Computed values

- trigonal In2AlP2As in P3m1: GFN1-xTB (tight binding) bulk modulus B_0 63 GPa
- SiSn in Pmma: DFT-LDA bulk modulus B_0 63 GPa